At the r2SCAN level, orthorhombic IrNi3GdB (C222, No. 21) shows a volume of 13.2 Å³ per atom.

At the r2SCAN level, Eu2H2(BH4)Br (Pmm2) shows a volume of 12.7 Å³ per atom.

According to r2SCAN+rVV10, tetragonal PdBa4H2F6 (I4/mmm, No. 139) has a volume of 18.9 Å³ per atom.

According to r2SCAN, monoclinic Au6EuSi3 (C2/m, No. 12) has a volume of 19.8 Å³ per atom.

At the r2SCAN+rVV10 level, trigonal SmLiSe2 (P-3m1, No. 164) shows a volume of 24.2 Å³ per atom.

At the r2SCAN+U level, orthorhombic MnFe2O6H3 (Pmn2_1, No. 31) shows a volume of 8.4 Å³ per atom.

At the r2SCAN+D4 level, triclinic C6H3N2Br5 (P1, No. 1) shows a volume of 18.6 Å³ per atom.

At the PBE level, Al3C2N3 (Cm) shows a volume of 10.3 Å³ per atom.

At the r2SCAN+U level, tetragonal Y2VO8P (I-4m2, No. 119) shows a volume of 12.7 Å³ per atom.

According to r2SCAN+U, triclinic NiLi3F5 (P1, No. 1) has a volume of 9.4 Å³ per atom.

At the r2SCAN level, hexagonal CdBiRbF6 (P-6, No. 174) shows a volume of 14.3 Å³ per atom.

At the r2SCAN+U+rVV10 level, triclinic Cr2B2O5 (P-1, No. 2) shows a volume of 10.7 Å³ per atom.

According to r2SCAN+rVV10, tetragonal WNaCsS4 (I-4, No. 82) has a volume of 30.8 Å³ per atom.

According to r2SCAN, orthorhombic ZnAu4 (Imma, No. 74) has a volume of 21.7 Å³ per atom.

According to r2SCAN+rVV10, monoclinic WNbO5Cl (P2_1, No. 4) has a volume of 16.0 Å³ per atom.

At the PBE level, monoclinic Ca3BrCl2F3 (C2/m, No. 12) shows a volume of 20.9 Å³ per atom.

According to HSE06+D3, Pd3IBr5 (P1) has a volume of 26.9 Å³ per atom.

According to r2SCAN, orthorhombic Ta2PbCs2O7 (Fmm2, No. 42) has a volume of 16.4 Å³ per atom.

At the r2SCAN+rVV10 level, orthorhombic NiN2H6I2 (Imm2, No. 44) shows a volume of 13.4 Å³ per atom.

According to PBE, orthorhombic CsB2F7 (Pba2, No. 32) has a volume of 18.3 Å³ per atom.

According to r2SCAN, monoclinic Cs4MoO6 (C2, No. 5) has a volume of 26.7 Å³ per atom.

According to PBE, cubic Ir3NaO4 (Pm-3n, No. 223) has a volume of 11.6 Å³ per atom.

At the PBE level, TiVO3 (R3c) shows a volume of 10.3 Å³ per atom.

At the r2SCAN+rVV10 level, rhombohedral HgAu3 (R-3m, No. 166) shows a volume of 18.2 Å³ per atom.